{"formula": "(10-10)-oriented AlN surface, otherwise free of adsorbates", "case": "reaction In(CH3)2* → InCH3* + CH3* (decomposition of an adsorbed fragment; the group's CH3 moves to a surface Al atom that is three or more bonds from its site, and its In atom bonds to a surface N atom that is two bonds from its site) at two bonded surface atoms (Al-H and N-In(CH3)2), 1.23 nm² cell", "xc": "r²SCAN+rVV10", "zero-point correction to the reaction energy [eV]": -0.03}
{"formula": "otherwise H-saturated Si(110)", "case": "reaction Br* + H* → HBr(g) (recombinative desorption) at two top atoms that face each other across a trough (Si-Br and Si-H), 1.25 nm² cell", "xc": "r²SCAN+rVV10", "ZPE(separated products) − ZPE(initial state) [eV]": -0.09}